First-principles data

SiC (P63mc), wurtzite structure, in tension along [2-1-10], other stresses relaxed / DFT (PBEsol) (remark: not checked against measurements) / engineering tensile strain at the peak stress 27.5 %